Simulation summary

Compound, Space group, System, Theory, Remark, Result
amorphous Al₂O₃ with 7.2 OH groups/nm², -, "C atom (bonded to 3 H and C) of intact adsorbed EtCOOH, coverage 0.90 per nm²", r2SCAN ΔSCF on r2SCAN+rVV10 geometries, "one small patch, and a learned potential made the glass; the surface is metastable, as it has a lower form", "core-level C 1s binding energy (from the vacuum level of the adsorbate-free surface, calibrated to one measured line) 290.56 eV"
clean (110)-oriented NiAl surface, -, "surface Al atom (bonded to 6 Ni and 4 Al, and to C of the adsorbate; 0.1 Å below the adsorbate-free surface's top heavy atom; one of 2 alike) beside intact adsorbed C2H2, coverage 1.08 per nm²", r2SCAN ΔSCF on r2SCAN+rVV10 geometries, "its lab check passed, but had no case like this; its calibration, in a metal, may not carry over", "core-level Al 2p3/2 binding energy (from the Fermi level, calibrated to one measured line) 72.34 eV"
gas-phase dissociative electron attachment e⁻ + GeMe2(NH2)2 → GeMe(NH2)2 + CH3⁻, -, -, PBE0-D3(BJ)//ωB97X-D3(BJ), not checked against measurements, thermochemical threshold energy at 0 K 3.29 eV
gas-phase dissociative electron attachment e⁻ + CuF(dmap) → CuF + dmap⁻, -, dmap: 1-dimethylamino-2-propoxo, PBE0-D3(BJ)//ωB97X-D3(BJ), not checked against measurements, thermochemical threshold energy at 0 K 1.78 eV
Si(100)-(2×1):H with one H bonded to each Si of every dimer, -, "band of the Si-Si stretch of Si bonded to three C and Si (mixed with the motion of the slab's own bonds; one mode per cell) at the reacting site after the step Si-H* + SiMe3(NMe2) → Si-SiMe3* + HNMe2, 1.2 nm² cell", rev-vdW-DF2, "not checked against measurements; the product may have lower forms; less sure, as it couples to atoms that were held", "infrared intensity (per cell, field normal to the surface) 0.2 km/mol"
Σ3 (111)[1-10] symmetric tilt grain boundary in diamond-cubic C, -, -, r²SCAN, not checked against measurements, grain boundary energy 0.123 J/m²; excess volume per area 0.03 Å
Ge(100)-(2×1):H with H–Ge–Ge–H dimers, -, "C atom (in C3H9Si; bonded to 3 H and Si; one of 3 alike) of the adsorbed product of the step Ge-H* + SiMe3(NMe2) → Ge-SiMe3* + HNMe2, coverage 0.78 per nm²", r2SCAN ΔSCF on r2SCAN+rVV10 geometries, "its lab check passed, but had no case like this; the product may have lower forms", "core-level C 1s binding energy (from the vacuum level of the adsorbate-free surface, calibrated to one measured line) 288.83 eV"
cobalt–tin neutral-atom pair in isolation, -, "lowest electronic state found, head-on collision, by centre-of-mass energy", scalar-relativistic r2SCAN, not checked against measurements, distance of closest approach (at 300 eV) 0.853 Å; distance of closest approach (at 1000 eV) 0.616 Å; distance of closest approach (at 3000 eV) 0.4435 Å
amorphous Ga₂O₃, -, "Ga atom (bonded to 5 O at 1.84 to 2.02 Å), defect-free, quenched sample 1", LAK on r2SCAN geometries, such values missed their lab check; a learned potential made the glass, quadrupole coupling C_Q of ⁷¹Ga -20.4 MHz
amorphous Ga-Zn-O with Ga:Zn = 2:1, -, "Ga atom (bonded to 5 O at 1.85 to 1.99 Å), defect-free, quenched sample 2", HSE06 on r2SCAN geometries, such values missed their lab check; a learned potential made the glass, quadrupole coupling C_Q of ⁷¹Ga 19.3 MHz
Ag₂ScAl, Fm3̄m, "(001) top surface, current along [110], single crystal with fully diffuse surfaces", r2SCAN + a Boltzmann size-effect model, not checked against measurements; its bulk resistivity comes from a calculation that missed its lab check, square-wire resistivity at 295 K (5 nm wide) 49.8 μΩ cm; square-wire resistivity at 295 K (10 nm wide) 32.7 μΩ cm; square-wire resistivity at 295 K (20 nm wide) 24.4 μΩ cm
amorphous InGaZnO₄ with 6.9 OH groups/nm², -, "Cl atom (in Cl2HOZr; bonded to Zr; accepting an H bond from O; one of 2 alike) of the adsorbed product of the step O-ZrCl3* + H2O → O-ZrCl2(OH)* + HCl (earlier: ZrCl4 binds at O-H and loses Cl as HCl), coverage 0.86 per nm²", r2SCAN ΔSCF on r2SCAN+rVV10 geometries, "its lab check passed, but had no case like this; one small patch, and a learned potential made the glass; the surface is metastable, as it has a lower form; the product may have lower forms", "core-level Cl 2p3/2 binding energy (from the vacuum level of the adsorbate-free surface, calibrated to one measured line) 202.89 eV"
gas-phase dissociative ionization e⁻ + GaMeCl2 → GaCl2⁺ + CH3 + 2 e⁻, -, -, CCSD(T)//ωB97X-D3(BJ), not checked against measurements, thermochemical threshold energy at 0 K 11.38 eV
CaPdIn₄, Cmcm, "r2SCAN structure, axes a < c < b", LAK, -, ballistic conductance per area (across the (111) plane) 0.507 ×10¹⁵ S/m²
Ti(OMe)4 adsorbed on a free monolayer of MoS2, -, "coverage 0.72 per nm², intact", r2SCAN+rVV10, -, deformation energy of the surface 0.00 eV; deformation energy of the adsorbate 0.06 eV; interaction energy of the deformed adsorbate and surface -0.69 eV; nonlocal dispersion term of the adsorption energy -0.48 eV
"initially clean anatase TiO₂(101) after substitution of 7.8 O atoms per nm², each by 2 Cl", -, 1.16 nm² cell, r2SCAN+rVV10, "a rebuilt layer, which a real surface needn't reach; from a provisional projection", mean Cl-Ti ICOHP (added Cl bonded to 1 Ti) -5.07 eV; mean Cl-Ti bond order ICOBI (added Cl bonded to 1 Ti) 1.14
polar orthorhombic Hf₀.₅Zr₀.₅O₂ (space group Pca2_1) with 6.25% of the cations replaced by Ge and 6.25% by Ti, -, "stress-free, one quasi-random Hf14Zr14Ge2Ti2O64 cell", GGA-PBEsol, not checked against measurements, lattice constant a 5.261 Å; lattice constant b 4.990 Å; lattice constant c 5.033 Å
reaction Al(CH3CH(CH2)CH3)2* + ScCp2Cl* → Al(CH3CH(CH2)CH3)2Cl* + ScCp2* on Al/Sc-terminated Al3Sc(111), -, -, harmonic transition-state theory on r2SCAN+rVV10//rev-vdW-DF2, the same calculation in rev-vdW-DF2 missed its lab check on barriers, "log10 of the forward rate constant in s⁻¹ (200 °C, per site at unit coverages) 7.0; log10 of the forward rate constant in s⁻¹ (300 °C, per site at unit coverages) 8.0; log10 of the forward rate constant in s⁻¹ (400 °C, per site at unit coverages) 8.7; log10 of the backward rate constant in s⁻¹ (300 °C, per site at unit coverages) 9.2"
CN* → C* + N* on N-precovered Rh(111) (6.0 N/nm²), -, 1.01 nm² cell, r2SCAN+rVV10//rev-vdW-DF2, not checked against measurements; the layer rearranges into a lower form than its reference; the layer has a lower arrangement that the search missed; the slab's lower magnetic state isn't used, reaction energy (each species adsorbed separately) 0.58 eV
η2-CuAl, C2/m, -, r2SCAN + Boltzmann transport, this method missed its lab check, "phonon-limited resistivity at 295 K (xx, along a) 5.74 μΩ cm; phonon-limited resistivity at 295 K (yy, along b) 3.98 μΩ cm; phonon-limited resistivity at 295 K (zz) 4.81 μΩ cm; phonon-limited resistivity at 295 K (xz) 0.680 μΩ cm; phonon-limited resistivity at 295 K (averaged over directions) 4.69 μΩ cm"
"initially bare bixbyite In2O3(111), after replacing 1.7 O per nm² by 2 F each", -, "removal of one surface atom as InF3(g), 1.78 nm² cell", HSE06//r2SCAN+rVV10, not checked against measurements; an upper bound, "removal energy (at the easiest site found, with any ligands taken from the surface) 6.20 eV"
the transition state of the gas-phase reaction HfCpCl3 + Si(CH3)(OSiH3)3 → Hf(CH3)Cl3 + Si(OSiH3)3(cyclo[CHCHCHCHCH]), -, singlet path; second reactant: a molecular model of a methyl; surface modeled: a low-k organosilicate, ωB97X-D3(BJ), "another of the model's groups binds in the highest saddle, which may lie too low", Si-C distance (forming bond) 2.47 Å; Si-C Mayer bond order (forming bond) 0.34
amorphous In-Ga-Zn-O (In:Ga:Zn = 5:1:3), -, "O atom (bonded to 3 In and 1 Ga at 1.88 to 2.23 Å), defect-free, quenched sample 3", LAK on r2SCAN geometries, such values missed their lab check; a learned potential made the glass, quadrupole coupling C_Q of ¹⁷O -2.23 MHz
acetic acid adsorbed on bare rutile SnO2(110), -, "coverage 0.78 per nm², intact", RPBE-D3//r2SCAN+rVV10, "depends on the slab's thickness; at best metastable, as a reacted form is lower in r2SCAN+rVV10", adsorption energy (negative if bound) -1.04 eV
B-doped silica glass with B/Si = 4/15 (simulated as Si₃₀B₈O₇₂), -, "reaction B-O + HF → B-F + H-O of one molecule with one B-O bond, at one 1.36 Å bond picked as typical, with the attacked B bonded to 3 O, and the leaving O to 1 B and 1 Si at an angle of 143° to the bond", rev-vdW-DF2 on r2SCAN+rVV10 geometries, "barely checked against measurements; the glass is a bond-switching model; probably about 0.2 eV too low, to judge by coupled cluster on molecules", transition-state energy (relative to the free gas and the empty glass) 0.65 eV; activation barrier (from the molecule's lowest state beside the bond) 0.98 eV
H-terminated Co(0001) with one H atom in every fcc hollow, -, "reaction BuSH → SBu* + H* (by S-H scission; BuSH = butanethiol), 0.84 nm² cell", rev-vdW-DF2//r2SCAN+rVV10, r2SCAN+rVV10 missed its lab check on barriers, activation barrier (from the adsorbed state) 0.87 eV; transition-state energy (relative to the separated reactants) 0.34 eV
gas-phase reaction Hf(NEtMe)(OMe)3 → HfH(OMe)3 + MeN=CHMe, -, -, ωB97M-V//PBE0-D3(BJ), not checked against measurements, reaction enthalpy at 298 K 164.3 kJ/mol; Gibbs energy of reaction at 298 K and 1 bar 117 kJ/mol; Gibbs energy of reaction at 500 K and 1 bar 81 kJ/mol; Gibbs energy of reaction at 700 K and 1 bar 45 kJ/mol
MnP-type nickel monosilicide, -, "vacancy-assisted diffusion of substitutional tin on nickel sites, path: the lowest for long-range travel along one line", GGA-PBEsol, a rival form or path lies close; not checked against measurements, migration barrier at a hydrostatic volume change of -1.5% 2.455 eV; migration barrier at a hydrostatic volume change of +1.5% 2.334 eV; migration barrier at -2% biaxial strain in the (001) plane 2.699 eV; migration barrier at +2% biaxial strain in the (001) plane 2.053 eV; migration barrier at -1% strain under uniaxial stress along [100] 2.493 eV; migration barrier at +1% strain under uniaxial stress along [100] 2.316 eV
SiH₂(ads) → SiH(ads) + H(ads) on the Ir(211) surface, -, -, rev-vdW-DF2, not checked against measurements, reaction energy (each species adsorbed separately) -1.74 eV
amorphous In-Ga-Zn-O (In:Ga:Zn = 1:1:2), -, "O atom (bonded to 2 In, 1 Ga and 1 Zn; to 1 In, 1 Ga and 1 Zn without the defect; 3.69 Å from the defect) at an O vacancy (charge +2; the missing O was bonded to 1 In, 1 Ga and 2 Zn; nearest metals Zn at 2.4 Å, Zn at 2.4 Å, Ga at 2.6 Å, Zn at 3.3 Å and Ga at 3.4 Å)", HSE06 on r2SCAN geometries, such values missed their lab check; a learned potential made the glass; includes a lasting rearrangement of the glass, quadrupole coupling C_Q of ¹⁷O -2.05 MHz
amorphous Si3N4 with 4.3 NH2 and 4.3 NH per nm², -, "reaction [C6H4N3]* + MoO2Cl2 → Cl* + [C6H4N3]MoO2Cl at a full inhibitor layer of benzotriazole (bound by benzotriazole + NH2* → C6H4N3* + NH3; 3.4 per nm²), less one molecule per cell,, 1.16 nm² cell", optB88-vdW//r2SCAN+rVV10, not checked against measurements; its edge-sharing tetrahedra may be unusually reactive; one patch of a glass that a learned potential made; the slab has a lower form, reaction energy (from the separated reactants to the adsorbed products) -0.38 eV; reaction energy (from the separated reactants to the separated products) 0.63 eV
an adatom of Au on free-standing monolayer GaSe, -, -, HSE06, not checked against measurements, binding energy of the free neutral atom to the sheet (positive if bound) 0.42 eV